Relaxed structures from a DFT study of interstitial O near the interface of SiO2 on Si0.5Ge0.5(001) strained to Si

They can include metastable forms and reference structures, such as a clean host or a free molecule. Learned potentials proposed many of the starting structures, and made any amorphous part.

A periodic cell (Ge44H6O70Si89), relaxed in r2SCAN:
209
Lattice="10.8886 0 0 0 10.8886 0 0.5626 0.159 30.5215" pbc="T T T"
O 2.856 8.143 0.129
O 8.373 2.648 0.246
Si 4.393 4.133 0.625
Si 1.686 7.068 0.584
Si 3.929 9.304 0.617
Si 1.309 1.227 0.706
Si 7.492 7.332 0.749
Si 9.131 9.086 0.736
Si 7.277 1.524 0.761
Si 9.44 3.765 0.833
Si 2.793 5.379 1.864
Ge 5.612 8.211 1.933
Ge 5.712 2.781 2.043
Si 8.301 5.476 1.984
Ge 0.129 8.213 1.958
Si 2.803 10.859 1.995
Si 8.273 10.801 2.112
Ge 0.098 2.62 2.173
Ge 4.197 6.748 3.301
Ge 4.208 1.369 3.352
Si 1.525 4.067 3.391
Ge 9.701 6.769 3.418
Si 1.48 9.536 3.424
Si 7.012 4.142 3.466
Si 6.868 9.533 3.475
Ge 9.614 1.246 3.554
Si 2.865 8.157 4.737
Si 2.876 2.744 4.782
Si 8.311 2.744 4.849
Ge 0.158 5.377 4.845
Ge 5.545 5.415 4.825
Si 8.291 8.166 4.783
Ge 0.137 10.791 4.927
Ge 5.519 10.876 4.862
Ge 1.54 1.366 6.225
Ge 6.951 1.372 6.238
Si 4.181 4.064 6.227
Ge 1.554 6.798 6.206
Ge 6.96 6.803 6.221
Si 4.142 9.492 6.215
Si 9.652 4.047 6.255
Si 9.596 9.457 6.256
Ge 5.568 2.75 7.645
Si 2.851 5.4 7.63
Si 8.286 5.385 7.617
Ge 11.019 8.148 7.632
Ge 5.56 8.192 7.632
Si 2.828 10.834 7.628
Si 8.273 10.832 7.627
Ge 0.147 2.725 7.668
Ge 4.171 1.341 9.016
Ge 9.623 1.303 9.044
Si 6.968 4.065 9.05
Ge 9.634 6.747 9.028
Si 1.487 9.508 9.037
Si 1.535 4.07 9.058
Ge 4.178 6.786 9.05
Si 6.933 9.528 9.051
Si 2.872 2.726 10.447
Si 8.286 2.694 10.439
Si 2.818 8.184 10.439
Si 8.288 8.152 10.392
Ge 5.577 5.39 10.453
Ge 11.02 5.374 10.46
Ge 11.012 10.821 10.481
Ge 5.541 10.874 10.452
Si 9.653 3.991 11.827
Ge 6.98 6.785 11.84
Si 9.582 9.462 11.825
Si 4.126 9.557 11.83
Ge 1.55 1.342 11.862
Ge 6.91 1.372 11.893
Si 4.205 4.053 11.868
Ge 1.506 6.786 11.871
Ge 5.535 8.218 13.148
Si 8.297 5.305 13.187
Si 2.883 5.394 13.25
Si 8.219 10.775 13.204
Ge 11.055 2.71 13.273
Ge 10.918 8.115 13.259
Si 2.849 10.87 13.333
Ge 5.541 2.767 13.378
Ge 9.605 1.231 14.537
Ge 9.573 6.619 14.646
Ge 4.241 6.838 14.602
Si 1.429 9.467 14.601
Si 6.848 9.486 14.631
Si 1.589 4.061 14.669
Si 7.002 4.124 14.738
Ge 4.171 1.379 14.849
Si 8.14 8.011 15.929
Si 11.052 10.872 15.943
Si 8.386 2.669 15.981
Si 2.804 8.177 15.951
Ge 11.114 5.395 16.081
Ge 5.813 5.726 16.092
Si 3.039 3.009 16.245
Ge 5.643 10.867 16.189
O 1.202 1.137 16.475
O 9.357 8.956 16.474
Si 10.079 3.643 17.281
Si 7.329 1.187 17.441
Si 4.228 4.65 17.365
Si 1.805 6.625 17.38
Si 3.973 9.602 17.354
Si 9.713 10.038 17.626
Si 0.862 2.101 17.751
O 2.345 2.772 17.792
Ge 6.937 7.192 17.788
O 3.049 5.68 17.896
O 8.436 0.102 18.006
H 3.044 10.557 18.025
H 9.639 4.06 18.622
O 6.772 2.059 18.706
O 5.026 4.07 18.663
O 1.091 7.289 18.688
Si 5.326 8.556 18.889
O 0.413 1.177 19.019
O 10.068 9.15 18.951
Si 6.33 3.458 19.39
O 7.576 4.507 19.438
O 9.593 6.522 19.477
Si 10.674 7.743 19.52
Si 8.025 6.069 19.666
O 5.94 9.852 19.715
O 4.763 7.533 20.051
Si 11.002 1.213 20.616
O 5.879 3.143 20.894
O 9.41 1.152 20.971
O 11.144 8.098 21.031
O 0.731 2.602 21.131
Si 5.686 10.409 21.22
O 4.71 0.803 21.294
O 7.768 6.354 21.258
O 0.785 10.765 21.261
O 3.301 2.975 21.525
Si 4.762 2.357 21.748
Si 4.588 7.68 21.66
O 7.11 10.866 21.802
O 1.625 4.977 21.885
Si 11.017 9.438 21.938
O 3.063 7.291 22.024
Si 8.656 0.247 22.102
Si 1.818 3.358 22.052
O 4.98 9.207 22.059
O 9.434 9.718 22.173
O 5.538 6.671 22.483
Si 7.039 6.122 22.693
Si 2.351 6.079 22.825
O 7.029 4.562 23.151
O 5.256 2.531 23.282
O 0.851 9.189 23.354
O 8.753 0.992 23.525
O 1.524 2.837 23.55
O 3.492 5.243 23.616
O 1.353 6.681 23.936
O 7.718 6.982 23.887
Si 6.244 3.511 24.116
H 1.972 3.239 24.302
Si 0.693 8.047 24.487
O 10.039 7.741 24.757
Si 8.121 1.21 24.989
O 7.244 2.572 24.969
O 5.369 4.376 25.169
Si 3.941 5.119 25.153
Si 8.604 7.219 25.218
O 7.221 10.799 25.405
O 2.772 4.2 25.811
O 4.052 6.576 25.831
O 1.374 8.549 25.846
O 9.359 1.421 26.007
O 8.737 5.809 26.023
O 7.988 8.369 26.189
O 5.466 8.824 26.189
H 2.812 10.578 26.34
Si 6.906 9.556 26.41
O 0.79 2.67 26.652
Si 4.577 7.664 26.912
Si 2.164 9.416 26.957
Si 10.187 2.22 27.135
Si 2.063 3.552 27.111
O 9.389 3.597 27.476
Si 8.995 5.175 27.492
O 3.3 8.413 27.575
O 3.151 2.605 27.834
O 5.309 4.157 27.917
O 6.93 10.175 27.913
O 5.454 6.838 28.006
O 1.652 4.759 28.092
O 1.124 9.941 28.084
O 5.412 1.455 28.249
O 10.212 6.021 28.182
O 7.633 5.334 28.343
O 10.375 1.173 28.365
Si 4.596 2.822 28.518
Si 6.047 5.447 28.595
Si 6.174 0.226 28.992
Si 0.602 5.519 29.052
Si 11.029 10.752 29.08
O 9.911 9.734 29.679
O 1.416 6.715 29.775
H 7.752 7.266 29.839
O 5.105 10.206 29.808
O 7.26 0.898 29.974
O 4.439 3.124 30.103
O 10.918 4.457 30.116
H 2.441 2.274 30.216
O 5.76 5.382 30.198
O 0.936 0.321 30.406

A periodic cell (Ge44H6O70Si89, charge -1, net moment 1 μB), relaxed in r2SCAN:
209
Lattice="10.8886 0 0 0 10.8886 0 0.5626 0.159 30.5215" pbc="T T T"
O 2.824 8.121 0.115
O 8.355 2.625 0.234
Si 1.654 7.051 0.588
Si 3.888 9.284 0.623
Si 1.27 1.213 0.727
Si 4.346 4.104 0.657
Si 7.451 7.31 0.732
Si 9.081 9.059 0.707
Si 7.251 1.518 0.769
Si 9.42 3.742 0.829
Si 2.744 5.354 1.863
Ge 0.077 8.189 1.934
Ge 5.573 8.186 1.916
Ge 5.675 2.75 2.046
Si 8.263 5.447 1.956
Si 2.758 10.826 1.993
Si 8.233 10.764 2.089
Ge 0.07 2.61 2.18
Ge 4.168 1.331 3.343
Ge 4.157 6.72 3.28
Si 1.492 4.046 3.394
Si 6.986 4.11 3.443
Ge 9.657 6.737 3.395
Si 1.435 9.494 3.403
Ge 9.574 1.208 3.527
Si 6.833 9.498 3.456
Si 2.816 8.114 4.703
Si 2.835 2.706 4.759
Si 8.267 2.703 4.813
Ge 0.107 5.338 4.83
Ge 5.503 5.368 4.785
Si 8.242 8.125 4.75
Ge 5.476 10.826 4.843
Ge 10.976 10.739 4.894
Ge 1.497 1.309 6.181
Ge 6.917 1.324 6.208
Si 4.144 4.019 6.191
Si 9.603 3.987 6.222
Ge 6.915 6.746 6.181
Ge 1.516 6.754 6.181
Si 4.092 9.432 6.18
Si 9.548 9.406 6.221
Ge 5.525 2.703 7.601
Ge 10.982 2.655 7.612
Si 2.81 5.34 7.585
Si 8.22 5.308 7.565
Ge 5.502 8.121 7.58
Ge 10.963 8.097 7.59
Si 2.768 10.763 7.575
Si 8.225 10.768 7.585
Ge 4.117 1.275 8.937
Ge 9.574 1.242 9.004
Si 1.489 3.995 8.978
Si 6.927 3.993 9.021
Ge 4.125 6.722 9.019
Ge 9.56 6.68 8.954
Si 1.433 9.449 8.996
Si 6.89 9.44 8.981
Ge 10.94 5.277 10.342
Si 8.229 8.072 10.335
Ge 5.479 10.776 10.336
Si 2.815 2.65 10.359
Si 8.233 2.611 10.407
Ge 5.538 5.327 10.416
Si 2.744 8.115 10.392
Ge 10.956 10.746 10.447
Si 4.072 9.501 11.742
Ge 6.859 1.207 11.796
Ge 1.51 1.279 11.803
Si 9.614 3.929 11.769
Si 4.147 3.954 11.773
Ge 1.389 6.68 11.757
Ge 6.944 6.72 11.82
Si 9.527 9.361 11.776
Si 2.765 5.29 13.09
Ge 5.473 8.193 13.084
Ge 5.493 2.616 13.217
Ge 11.01 2.645 13.212
Si 8.3 5.245 13.155
Ge 10.838 7.992 13.205
Si 8.143 10.625 13.163
Si 2.819 10.806 13.252
Ge 9.535 1.147 14.426
Ge 4.099 6.732 14.388
Si 6.947 3.941 14.539
Si 1.411 9.361 14.463
Si 1.533 4.024 14.604
Ge 9.496 6.581 14.734
Si 6.81 9.347 14.675
Ge 4.163 1.301 14.772
Ge 5.82 5.67 15.704
Si 10.782 10.535 15.724
Si 2.775 8.086 15.845
Si 8.335 2.567 15.884
Si 7.499 7.38 15.865
Si 3.053 2.985 16.117
Ge 11.088 5.325 16.103
Ge 5.639 10.833 16.189
O 9.771 9.514 16.544
O 0.752 0.506 16.797
Si 10.047 3.493 17.188
Si 4.303 4.7 17.245
Si 3.974 9.484 17.261
Si 1.808 6.597 17.354
Si 7.319 1.205 17.483
O 2.264 2.45 17.49
Si 0.758 1.854 17.688
O 3.087 5.66 17.81
Si 9.023 9.545 18.002
H 3.018 10.385 17.965
O 8.408 0.166 18.18
Ge 7.429 7.84 18.195
H 9.558 3.867 18.534
O 5.093 4.175 18.568
O 6.851 2.217 18.687
O 1.21 7.29 18.716
Si 5.353 8.67 18.921
O 10.171 9.125 19.09
O 0.49 1.311 19.18
Si 6.38 3.614 19.357
O 7.57 4.736 19.425
O 9.809 6.46 19.645
Si 10.841 7.731 19.628
O 5.668 10.089 19.707
Si 8.189 6.215 19.791
O 4.836 7.61 20.077
Si 11.026 1.298 20.736
O 5.885 3.28 20.854
O 9.425 1.195 21.036
O 0.442 8.151 21.12
O 0.695 2.686 21.318
Si 5.628 10.522 21.26
O 4.721 0.943 21.444
O 7.933 6.423 21.392
O 0.817 10.853 21.39
O 3.31 3.118 21.498
Si 4.645 7.746 21.683
O 7.13 10.848 21.728
Si 4.779 2.526 21.756
O 1.628 5.059 21.994
Si 11.07 9.492 22.005
Si 8.659 0.238 22.103
Si 1.851 3.441 22.135
O 3.13 7.332 22.055
O 4.983 9.283 22.098
O 9.462 9.716 22.155
O 5.619 6.746 22.488
Si 7.114 6.214 22.77
Si 2.409 6.154 22.892
O 7.113 4.657 23.235
O 5.261 2.729 23.285
O 8.703 0.95 23.546
O 0.828 9.264 23.462
O 1.688 2.879 23.636
O 3.557 5.31 23.668
O 1.447 6.777 24.019
O 7.726 7.097 23.978
Si 6.288 3.611 24.166
H 2.155 3.29 24.371
Si 0.726 8.105 24.579
O 10.091 7.715 24.855
Si 8.096 1.216 25.009
O 7.244 2.595 24.978
O 5.429 4.469 25.24
Si 3.972 5.157 25.213
Si 8.629 7.266 25.305
O 7.18 10.825 25.444
O 2.816 4.192 25.831
O 4.014 6.602 25.915
O 1.392 8.619 25.937
O 9.349 1.42 26.006
O 8.69 5.834 26.075
O 5.5 8.797 26.208
O 8.049 8.438 26.267
H 2.852 10.635 26.416
Si 6.91 9.575 26.454
O 0.775 2.678 26.627
Si 4.59 7.681 26.974
Si 2.204 9.476 27.04
Si 10.18 2.221 27.131
Si 2.042 3.557 27.107
O 9.378 3.596 27.468
Si 8.96 5.165 27.528
O 3.345 8.47 27.64
O 3.1 2.601 27.855
O 5.247 4.161 27.944
O 6.899 10.189 27.95
O 1.605 4.779 28.052
O 5.464 6.838 28.054
O 10.165 6.019 28.222
O 1.175 9.995 28.171
O 5.359 1.452 28.25
O 10.369 1.177 28.358
O 7.596 5.272 28.376
Si 4.545 2.816 28.542
Si 6.015 5.426 28.638
Si 6.124 0.236 29.017
Si 0.573 5.507 29.061
Si 10.996 10.764 29.115
O 9.874 9.715 29.644
O 1.396 6.699 29.767
H 7.698 7.243 29.824
O 5.056 10.209 29.818
O 7.213 0.922 29.973
O 4.387 3.104 30.123
O 10.914 4.417 30.107
H 2.396 2.202 30.185
O 5.723 5.354 30.232
O 0.812 0.339 30.484

A periodic cell (Ge44H6O70Si89, charge -1, net moment 1 μB), relaxed in r2SCAN:
209
Lattice="10.8886 0 0 0 10.8886 0 0.5626 0.159 30.5215" pbc="T T T"
O 2.866 8.181 0.118
O 8.383 2.691 0.239
Si 4.398 4.158 0.645
Si 1.697 7.109 0.589
Si 3.933 9.34 0.63
Si 1.324 1.261 0.711
Si 9.139 9.118 0.749
Si 7.29 1.567 0.762
Si 7.502 7.372 0.763
Si 9.448 3.8 0.851
Si 2.799 5.415 1.862
Ge 5.62 8.254 1.94
Si 2.815 0.01 2.001
Si 8.315 5.516 1.991
Ge 0.142 8.255 1.96
Ge 5.73 2.819 2.053
Si 8.286 10.841 2.106
Ge 0.107 2.649 2.177
Ge 4.203 6.788 3.301
Ge 4.221 1.41 3.357
Si 1.539 4.104 3.386
Ge 9.715 6.816 3.424
Si 1.495 9.575 3.426
Si 7.032 4.184 3.47
Si 6.885 9.582 3.472
Ge 9.617 1.285 3.559
Si 2.88 8.201 4.732
Si 2.896 2.797 4.773
Si 8.328 2.795 4.845
Ge 0.179 5.417 4.84
Ge 5.562 5.457 4.821
Si 8.311 8.229 4.771
Ge 5.54 0.029 4.863
Ge 0.152 10.832 4.92
Ge 1.563 1.412 6.207
Ge 6.974 1.422 6.236
Si 4.198 4.11 6.226
Si 9.671 4.093 6.246
Ge 1.579 6.84 6.207
Ge 6.983 6.863 6.199
Si 4.161 9.53 6.207
Si 9.613 9.511 6.258
Ge 0.173 2.775 7.643
Ge 5.598 2.808 7.639
Si 2.876 5.442 7.628
Si 8.313 5.454 7.578
Ge 0.158 8.207 7.621
Ge 5.577 8.235 7.622
Si 2.856 10.881 7.6
Si 8.291 10.886 7.623
Ge 4.195 1.383 8.993
Ge 9.639 1.381 9.032
Si 1.562 4.106 9.04
Si 6.997 4.164 9.012
Ge 9.65 6.807 9.007
Si 1.536 9.561 9.016
Si 6.954 9.571 9.034
Ge 4.199 6.831 9.058
Si 2.91 2.774 10.421
Si 8.329 2.842 10.392
Ge 11.049 5.428 10.418
Si 2.859 8.25 10.437
Si 8.297 8.198 10.375
Ge 5.561 10.908 10.426
Ge 11.047 10.874 10.432
Ge 5.61 5.437 10.463
Ge 1.592 1.377 11.819
Ge 6.942 1.495 11.759
Si 9.68 4.118 11.843
Ge 1.549 6.809 11.837
Si 9.629 9.5 11.765
Si 4.172 9.598 11.848
Si 4.235 4.079 11.869
Ge 7.009 6.841 11.864
Si 8.429 0.181 12.988
Ge 0.291 2.853 13.185
Si 2.934 5.447 13.239
Ge 10.934 8.124 13.203
Ge 5.554 8.248 13.192
Si 8.33 5.416 13.263
Si 2.849 10.886 13.307
Ge 5.569 2.768 13.363
O 7.584 10.51 14.272
Ge 9.762 1.412 14.419
Si 1.441 9.444 14.541
Si 1.64 4.128 14.636
Ge 4.246 6.867 14.633
Si 7.011 4.143 14.721
Ge 4.163 1.358 14.824
Ge 9.609 6.769 14.755
Si 6.647 9.363 14.944
Si 10.89 10.725 15.799
Si 8.352 2.622 15.908
Si 2.752 8.158 15.983
Ge 11.101 5.355 16.067
Ge 5.785 5.683 16.106
Si 3.015 2.98 16.197
Si 8.188 8.112 16.162
Ge 5.415 10.827 16.358
O 1.051 0.786 16.636
Si 10.042 3.567 17.209
Si 9.382 9.717 17.305
Si 7.267 1.126 17.382
Si 4.218 4.574 17.353
Si 1.795 6.536 17.382
Si 3.795 9.552 17.523
Si 0.776 1.969 17.704
O 2.266 2.628 17.675
Ge 6.878 7.105 17.841
O 3.049 5.607 17.904
O 8.371 10.896 17.879
H 2.825 10.354 18.319
O 5.023 3.973 18.642
H 9.643 3.987 18.566
O 10.02 8.964 18.633
O 6.828 2.01 18.691
O 1.089 7.158 18.715
Si 5.282 8.502 18.939
O 11.207 1.233 19.072
Si 6.328 3.381 19.385
Si 10.618 7.669 19.414
O 7.561 4.439 19.486
O 9.559 6.428 19.474
Si 7.989 6.006 19.688
O 5.902 9.804 19.767
O 4.754 7.476 20.119
Si 10.91 1.246 20.648
O 5.843 3.055 20.879
O 11.03 8.15 20.906
O 9.317 1.178 21
O 0.649 2.608 21.219
O 4.622 0.76 21.324
O 7.736 6.327 21.277
Si 5.625 10.385 21.258
O 0.689 10.785 21.268
O 3.251 2.961 21.528
Si 4.564 7.651 21.717
Si 4.706 2.322 21.75
O 1.586 4.966 21.927
Si 10.921 9.433 21.879
O 7.026 10.894 21.858
Si 8.585 0.25 22.119
Si 1.78 3.346 22.092
O 3.031 7.277 22.069
O 4.941 9.182 22.114
O 9.34 9.706 22.141
O 5.518 6.657 22.553
Si 7.024 6.101 22.717
Si 2.317 6.064 22.862
O 7.007 4.534 23.154
O 5.208 2.522 23.282
O 0.776 9.136 23.274
O 8.744 0.963 23.554
O 1.534 2.828 23.601
O 3.464 5.229 23.639
O 7.728 6.956 23.899
O 1.317 6.67 23.971
Si 6.211 3.489 24.114
H 1.997 3.238 24.34
Si 0.665 8.062 24.471
O 10.022 7.771 24.808
Si 8.108 1.204 25.011
O 7.208 2.549 24.966
O 5.355 4.364 25.174
Si 3.932 5.116 25.171
Si 8.591 7.216 25.241
O 7.215 10.791 25.428
O 2.767 4.201 25.835
O 4.054 6.578 25.833
O 1.392 8.637 25.774
O 9.342 1.448 26.023
O 8.74 5.806 26.036
O 7.949 8.351 26.21
O 5.439 8.845 26.208
Si 6.888 9.557 26.437
H 2.852 10.613 26.371
O 0.78 2.69 26.677
Si 4.556 7.673 26.921
Si 2.162 9.451 26.941
Si 2.054 3.569 27.14
Si 10.174 2.239 27.156
O 9.378 3.614 27.503
Si 8.992 5.193 27.516
O 3.261 8.408 27.561
O 3.144 2.626 27.863
O 5.299 4.184 27.923
O 6.924 10.188 27.932
O 5.438 6.859 28.017
O 1.102 9.966 28.049
O 1.646 4.793 28.098
O 5.415 1.48 28.241
O 10.209 6.045 28.195
O 7.622 5.363 28.349
O 10.361 1.19 28.378
Si 4.599 2.844 28.533
Si 6.037 5.471 28.61
Si 6.176 0.259 29.005
Si 0.604 5.555 29.07
Si 11.037 10.774 29.082
O 9.928 9.756 29.685
O 1.421 6.756 29.776
O 5.102 10.248 29.817
H 7.758 7.303 29.853
O 7.265 0.948 29.968
O 4.461 3.141 30.117
O 10.929 4.491 30.13
H 2.449 2.325 30.231
O 5.757 5.41 30.207
O 0.98 0.35 30.378

A periodic cell (Ge44H6O70Si89, charge -2), relaxed in r2SCAN:
209
Lattice="10.8886 0 0 0 10.8886 0 0.5626 0.159 30.5215" pbc="T T T"
O 2.824 8.116 0.103
O 8.358 2.619 0.227
Si 1.655 7.051 0.596
Si 3.884 9.276 0.63
Si 1.276 1.213 0.739
Si 4.344 4.095 0.669
Si 7.45 7.307 0.745
Si 9.075 9.053 0.713
Si 7.254 1.516 0.778
Si 9.415 3.733 0.844
Si 2.74 5.346 1.862
Ge 0.074 8.19 1.935
Ge 5.569 8.183 1.921
Si 8.261 5.438 1.96
Si 2.758 10.818 1.996
Ge 5.677 2.745 2.054
Si 8.229 10.755 2.091
Ge 0.066 2.6 2.188
Ge 4.166 1.325 3.348
Ge 4.152 6.714 3.284
Si 1.492 4.036 3.394
Si 6.99 4.104 3.45
Ge 9.655 6.734 3.397
Si 1.435 9.487 3.406
Ge 9.565 1.2 3.535
Si 6.832 9.491 3.459
Si 2.812 8.107 4.704
Si 8.24 8.122 4.746
Si 2.833 2.701 4.757
Si 8.263 2.699 4.817
Ge 0.104 5.325 4.83
Ge 5.502 5.358 4.787
Ge 5.474 10.813 4.846
Ge 10.974 10.729 4.897
Ge 1.5 1.301 6.183
Ge 6.919 1.312 6.212
Si 4.141 4.008 6.193
Si 9.602 3.975 6.226
Ge 1.518 6.742 6.182
Ge 6.919 6.74 6.182
Si 4.089 9.419 6.183
Si 9.545 9.393 6.223
Ge 10.981 2.648 7.611
Ge 5.522 2.693 7.598
Si 2.807 5.323 7.583
Si 8.216 5.294 7.56
Ge 5.5 8.112 7.579
Ge 10.961 8.085 7.588
Si 2.765 10.747 7.573
Si 8.221 10.752 7.582
Ge 4.112 1.262 8.936
Ge 9.569 1.232 8.998
Si 1.491 3.982 8.979
Si 6.93 3.979 9.014
Ge 4.121 6.707 9.019
Ge 9.554 6.668 8.952
Si 1.432 9.435 8.995
Si 6.891 9.426 8.981
Ge 10.937 5.26 10.341
Si 8.226 8.06 10.334
Ge 5.478 10.759 10.332
Si 2.814 2.639 10.358
Si 8.23 2.602 10.399
Ge 5.539 5.308 10.411
Si 2.743 8.103 10.389
Ge 10.952 10.731 10.442
Si 4.069 9.484 11.738
Ge 6.864 1.192 11.79
Ge 1.514 1.258 11.798
Si 4.149 3.936 11.772
Si 9.613 3.908 11.768
Ge 1.392 6.664 11.753
Ge 6.948 6.701 11.819
Si 9.528 9.345 11.774
Si 2.766 5.27 13.082
Ge 5.476 8.18 13.079
Ge 5.494 2.598 13.214
Ge 11.014 2.628 13.206
Si 8.298 5.221 13.15
Ge 10.839 7.978 13.2
Si 8.142 10.608 13.157
Si 2.82 10.784 13.246
Ge 9.537 1.128 14.422
Ge 4.098 6.714 14.383
Si 6.948 3.922 14.537
Si 1.411 9.346 14.46
Si 1.538 4.007 14.599
Ge 9.494 6.563 14.727
Si 6.815 9.334 14.671
Ge 4.156 1.286 14.77
Ge 5.819 5.649 15.698
Si 10.78 10.514 15.722
Si 2.774 8.071 15.839
Si 8.337 2.55 15.878
Si 7.495 7.36 15.852
Si 3.053 2.974 16.11
Ge 11.091 5.308 16.095
Ge 5.642 10.82 16.18
O 9.776 9.489 16.548
O 0.74 0.479 16.811
Si 10.048 3.477 17.179
Si 4.301 4.686 17.235
Si 1.811 6.58 17.347
Si 3.977 9.469 17.251
Si 7.321 1.187 17.475
O 2.266 2.427 17.485
Si 0.758 1.839 17.681
O 3.092 5.651 17.818
Si 9.02 9.526 17.998
H 3.028 10.365 17.972
O 8.408 0.147 18.184
Ge 7.428 7.818 18.184
H 9.564 3.848 18.529
O 5.09 4.158 18.564
O 6.854 2.198 18.687
O 1.207 7.272 18.713
Si 5.353 8.65 18.91
O 10.164 9.107 19.097
O 0.501 1.311 19.186
Si 6.377 3.595 19.347
O 7.568 4.716 19.432
O 9.808 6.441 19.649
Si 10.839 7.712 19.622
O 5.669 10.067 19.707
Si 8.185 6.199 19.785
O 4.835 7.593 20.074
Si 11.026 1.281 20.734
O 5.881 3.261 20.847
O 9.424 1.174 21.033
O 0.441 8.13 21.118
O 0.687 2.662 21.342
Si 5.628 10.5 21.256
O 4.722 0.923 21.446
O 7.933 6.41 21.391
O 0.815 10.834 21.386
O 3.306 3.092 21.501
Si 4.644 7.728 21.677
O 7.129 10.826 21.732
Si 4.779 2.506 21.751
O 1.628 5.037 22.002
Si 11.069 9.472 21.999
Si 8.658 0.218 22.101
Si 1.851 3.419 22.145
O 3.129 7.313 22.054
O 4.98 9.265 22.098
O 9.462 9.697 22.157
O 5.616 6.729 22.487
Si 7.113 6.2 22.767
Si 2.409 6.137 22.893
O 7.112 4.643 23.234
O 5.261 2.713 23.281
O 8.703 0.934 23.542
O 0.83 9.248 23.457
O 1.699 2.864 23.65
O 3.557 5.295 23.67
O 1.447 6.762 24.019
O 7.72 7.082 23.979
Si 6.287 3.596 24.163
H 2.158 3.287 24.384
Si 0.723 8.09 24.577
O 10.087 7.702 24.844
Si 8.101 1.204 25.007
O 7.245 2.581 24.972
O 5.428 4.451 25.238
Si 3.974 5.148 25.216
Si 8.627 7.254 25.305
O 7.188 10.814 25.448
O 2.813 4.194 25.839
O 4.026 6.597 25.906
O 1.386 8.604 25.935
O 9.358 1.418 25.996
O 8.691 5.824 26.076
O 5.504 8.791 26.213
O 8.052 8.429 26.267
H 2.85 10.617 26.402
Si 6.915 9.569 26.463
O 0.778 2.676 26.631
Si 4.595 7.673 26.976
Si 2.2 9.464 27.037
Si 10.182 2.215 27.132
Si 2.045 3.553 27.118
O 9.374 3.586 27.463
Si 8.963 5.157 27.532
O 3.342 8.458 27.632
O 3.107 2.593 27.853
O 5.251 4.152 27.943
O 6.905 10.184 27.954
O 1.608 4.77 28.066
O 5.465 6.827 28.053
O 5.361 1.441 28.246
O 10.172 6.009 28.216
O 1.173 9.991 28.162
O 10.367 1.165 28.351
O 7.597 5.266 28.375
Si 4.552 2.807 28.546
Si 6.016 5.416 28.646
Si 6.126 0.23 29.026
Si 0.573 5.502 29.074
Si 10.999 10.758 29.119
O 9.879 9.71 29.644
O 1.395 6.698 29.769
H 7.69 7.235 29.838
O 5.058 10.2 29.819
O 7.212 0.927 29.974
O 4.396 3.094 30.124
O 10.904 4.414 30.112
H 2.401 2.21 30.202
O 5.721 5.344 30.235
O 0.824 0.344 30.473
